Calculated properties

compound & space group & case & functional & remark & result \\
\hline
BiSF & P3m1 & sheet, 2 layers & HSE06+D3 & - & calculated Eg 1.95 eV \\
Ti4GaGe7 & C2 & neutral missing Ti atom (next to 10 Ge), 48-atom supercell, referenced to the pure elements & GAM & doubtful: it includes the strain energy of another functional's geometry & formation energy 2.87 eV \\
RuRh3 & I4/mmm & - & PET-OMAD-S (machine-learned potential) & - & softest optical mode frequency at q = 0 (negative if unstable) 138.7 cm-1 \\
SnPtS2Te2 & Imm2 & - & HSE06 & doubtful & calculated Eg 0.24 eV \\
NiAu5Cu6 & Cmmm & - & r2SCAN & - & density of states within about 0.4 eV of the Fermi energy 0.310 states/eV per atom \\
TiNbV & P4/nmm & neutral V vacancy, 24-atom cell, from the pure elements & r2SCAN & - & formation energy 2.43 eV \\
WCrFeAl & F-43m & (110) surface, 8.3 Å film & PBEsol & - & surface energy γ 2.70 J/m^2 \\
Ru2PtAl3 & Cmmm & (010) surface, 12.6 Å film & PBEsol+DMFT & - & maximum long-time d-shell magnetic moment in the paramagnetic phase 0.117 Bohr magnetons; largest instantaneous d-shell magnetic moment 1.418 Bohr magnetons; mass enhancement m*/m 1.138 \\
Cs2Te3 & Immm & (100) surface, 8.8 Å film & PBEsol & - & EA 2.94 eV \\
alpha′-digallium trisulfide & Cc & substitutional Pb impurity at the Ga site (site 2 of 2), 1 of 12 replaced & PET-OMat-S+D3(BJ) (machine-learned potential) & - & substitutional energy 2.08 eV \\
Mg2Fe3P & R-3m & Ru substituting for Fe, 1 in 12 & LDA & not the ground state; doubtful: it includes the strain energy of another functional's geometry & substitutional energy 0.04 eV \\
V4InC2As(11-20) surface & P-6m2 & 7.6 Å slab & HISS & - & calculated Eg 0.00 eV \\